DFT results

## stannite copper cadmium tin selenide, As replacing Se, sublattice concentration 1/16
rev-vdW-DF2 results
remark: doubtful: it includes the strain energy of another functional's geometry
substitution energy: 0.9 eV